DFT results

[r²SCAN] PtSbP in P2_13, (110) slab: surface energy = 1.35 J/m2
[r²SCAN] Al2FeN3 in I-4m2, temperature: 300: share of the heat-carrying phonons' scattering that is by four-phonon collisions at 300 K by the Boltzmann equation in r2SCAN = 2.7 %, free path beyond which half of the heat is carried at 300 K by the Boltzmann equation in r2SCAN = 251.1 nm
[HSE] AlCuGeSiAs4 in I-4: birefringence at 193 nm on HSE06's bands = 0.050, refractive index at 193 nm on HSE06's bands = 1.83
[GGA-PBEsol] SnAuLi2 in F-43m: net magnetic moment = 0.00 μB/atom
[r²SCAN] calcite-type GaBO3 in R-3c, temperature: 300, grain: 20: lattice thermal conductivity in its best direction at 300 K by the Boltzmann equation in r2SCAN = 17.53 W/(m K), mean lattice thermal conductivity with one isotope of each element at 300 K by the Boltzmann equation in r2SCAN = 17.45 W/(m K), share of the heat-carrying phonons' scattering that is by four-phonon collisions at 300 K by the Boltzmann equation in r2SCAN = 2.9 %, free path beyond which half of the heat is carried at 300 K by the Boltzmann equation in r2SCAN = 38.8 nm, lattice thermal conductivity along a at 300 K by the Boltzmann equation in r2SCAN = 16.91 W/(m K), lattice thermal conductivity along b at 300 K by the Boltzmann equation in r2SCAN = 16.91 W/(m K)
[r²SCAN] AgLuCaTe3 in R3m: volume = 31.6 Å³/atom
[r2SCAN+U] Fe5Ti2WO12 in P1: net magnetic moment = 0.00 μB/atom
[r²SCAN] kyanite (Al2SiO5) in P-1 (remark: without LO-TO splitting): highest zone-center phonon frequency = 1021 cm-1
[r²SCAN] Sc4S3Cl2 in R-3m: shear modulus = 17 GPa, Young's modulus = 43 GPa
[r²SCAN] GePo7O16 in C2/c: formation energy = -1.14 eV/atom
[r2SCAN+U] HfCrSbO6 in P4_2nm, (100) slab: surface energy = 1.56 J/m2
[HSEsol] ZnSiSb2 in I-42d: computed least direct gap = 1.38 eV, density = 5.22 g/cm³, energy above competing phases = 40 meV/atom
[r2SCAN+rVV10] DyCsSb2Te5 in Pnma: shear modulus = 15 GPa, Young's modulus = 39 GPa
[HSE] MgZr(BO3)2 in R-3: computed band gap = 6.07 eV
[r²SCAN] Ti3Li2O6 in I4_1/amd: density = 4.13 g/cm³, energy above competing phases = 15 meV/atom, cohesive energy = 6.12 eV/atom, states at Fermi level = 0.23 per eV per atom
[r2SCAN, with independent particles] ReCoSi3 in Pbcn: film's extinction coefficient k at 365 nm = 2.01, film's refractive index n at 365 nm = 3.97